First-principles data

* ZnMg4Y (Pmma): DFT (r2SCAN) (remark: metallic, and in good metals electrons carry most of the heat) ratio of bulk modulus to shear modulus 1.97, longitudinal wave velocity 5.08 km s⁻¹, speed of sound (transverse waves) 2.79 km s⁻¹, average sound velocity 3.11 km s⁻¹, ΘD 327 K, lower limit of lattice thermal conductivity 0.74 W/m-K
* AuBaSb (P63/mmc): r2SCAN+rVV10 (remark: metallic, and in good metals electrons carry most of the heat) ratio of bulk modulus to shear modulus 1.68, longitudinal wave velocity 3.39 km s⁻¹, speed of sound (transverse waves) 1.96 km s⁻¹, average sound velocity 2.17 km s⁻¹, ΘD 207 K, lower limit of lattice thermal conductivity 0.41 W/m-K
* Zn2SiF8 (C2/m): DFT (r2SCAN) ratio of bulk modulus to shear modulus 2.77, longitudinal wave velocity 5.41 km s⁻¹, speed of sound (transverse waves) 2.67 km s⁻¹, average sound velocity 3.00 km s⁻¹, ΘD 404 K, lower limit of lattice thermal conductivity 1.2 W/m-K
* PtLaSb (P63/mmc): r2SCAN+rVV10 (remark: metallic, and in good metals electrons carry most of the heat) ratio of bulk modulus to shear modulus 2.88, longitudinal wave velocity 3.80 km s⁻¹, speed of sound (transverse waves) 1.85 km s⁻¹, average sound velocity 2.08 km s⁻¹, ΘD 211 K, lower limit of lattice thermal conductivity 0.49 W/m-K
* scheelite-type UGeO4: r2SCAN+U ratio of bulk modulus to shear modulus 2.59, longitudinal wave velocity 5.82 km s⁻¹, speed of sound (transverse waves) 2.93 km s⁻¹, average sound velocity 3.29 km s⁻¹, ΘD 425 K, lower limit of lattice thermal conductivity 1.2 W/m-K
* PtMoTi3 (Cmcm): DFT (r2SCAN) (remark: metallic, and in good metals electrons carry most of the heat) ratio of bulk modulus to shear modulus 2.10, longitudinal wave velocity 5.64 km s⁻¹, speed of sound (transverse waves) 3.04 km s⁻¹, average sound velocity 3.40 km s⁻¹, ΘD 405 K, lower limit of lattice thermal conductivity 1.0 W/m-K
* ordered Ga0.2Al0.8 (R-3m): DFT (r2SCAN) (remark: metallic, and in good metals electrons carry most of the heat) ratio of bulk modulus to shear modulus 3.24, longitudinal wave velocity 5.72 km s⁻¹, speed of sound (transverse waves) 2.68 km s⁻¹, average sound velocity 3.01 km s⁻¹, ΘD 355 K, lower limit of lattice thermal conductivity 0.96 W/m-K
* AuPtMn2Sb2 (R3m): DFT (r2SCAN) (remark: metallic, and in good metals electrons carry most of the heat) ratio of bulk modulus to shear modulus 3.29, longitudinal wave velocity 3.82 km s⁻¹, speed of sound (transverse waves) 1.78 km s⁻¹, average sound velocity 2.00 km s⁻¹, ΘD 216 K, lower limit of lattice thermal conductivity 0.54 W/m-K